Q: What does PBEsol give for a single Cu adatom on Mo(110) with both in-plane lattice constants reduced by 3% (remark: not checked against measurements)?
A: The minimum activation energy for surface diffusion by hopping is 0.253 eV.